DFT results

Si-O bond breaking by H3PO4(aq) in SiO2 modeled as a Si(OSiH3)2(OH)-OSiH3 cluster (3 extra explicit H2O, [etchant] = 1 M, associative pathway) was studied in ωB97M-V/C-PCM//B3LYP-D4 (remark: this method missed its lab check), where its Gibbs energy of the reactant complex relative to the separated reactants (25 °C) equals 25.7 kJ/mol, its Gibbs energy of the intermediate relative to the separated reactants (adduct, 25 °C) equals 73.9 kJ/mol, its Gibbs energy of the second transition state relative to the separated reactants (Si-O breaks, 25 °C) equals 75.4 kJ/mol and its Gibbs energy of the product complex relative to the separated reactants (25 °C) equals 33.4 kJ/mol.